Calculated properties

WPd3Cu2 [P4/mmm], Ag substituting for Cu, 1 in 8 / PBEsol / substitution energy E$_{sub}$ 0.38 eV
InGa$_3$Al$_2$N$_6$ [#157], oxygen on the nitrogen site (next to 1 Al and 3 Ga), 1 in 18 / PBEsol / substitution energy E$_{sub}$ -0.93 eV
Ga3Al5N7As [Cm], Sn substituting for Ga (site 1 of 3), 1 in 6 / PBEsol / substitution energy E$_{sub}$ 2.11 eV
silver iron sulfide (AgFeS$_2$) [#122], copper on the silver site, 1 in 16 / r2SCAN+rVV10 / substitution energy E$_{sub}$ -0.30 eV